Task: estimate the PBEsol on HSE06 geometries result for F on O's site next to interstitial F in monoclinic HfO2 (P21/c) (charge +1, spin 1/2, on the O site with 3 Hf at a mean 2.08 Å, about C1 symmetry, nucleus: O with 1 F at 2.13 Å, 3 Hf at 2.16 to 2.22 Å and 1 O at 2.22 Å, with the most spin) (remark: a lower, rearranged state exists).
Answer: ¹⁷O isotropic hyperfine coupling constant -43.1 MHz, A_dip(¹⁷O) (A∥ = A_iso + 2A_dip) -92.7 MHz, e²qQ/h for ¹⁷O -8.54 MHz and site spin magnetisation (Voronoi-cell integration) 0.582 electrons

Task: estimate the PBEsol on HSE06 geometries result for Ag on Si's site in α-quartz SiO2 (P3221) (charge -2, spin 1/2, about C2 symmetry, nucleus: O with 1 Si at 1.55 Å and 1 Ag at 2.19 Å, 2.19 Å from the atom with the most spin, mean of 2 alike).
Answer: ¹⁷O isotropic hyperfine coupling constant -35.8 MHz, A_dip(¹⁷O) (A∥ = A_iso + 2A_dip) -15.4 MHz, e²qQ/h for ¹⁷O -2.99 MHz and site spin magnetisation (Voronoi-cell integration) 0.098 electrons

Q: What does r2SCAN on HSE06 geometries give for a defect pair of Cl incorporated on the O sublattice and an O vacancy (Cl(O)–V(O)) in sapphire (aluminium oxide) (charge 0, spin 1/2, about C1 symmetry, nucleus: O with 4 Al at 1.85 to 2.05 Å, 2.95 Å from the atom with the most spin) (remark: in a test radical the isotropic part was over 25% off the all-electron value)?
A: The ¹⁷O isotropic hyperfine coupling constant is -40.6 MHz and the A_dip(¹⁷O) (A∥ = A_iso + 2A_dip) is -5.36 MHz.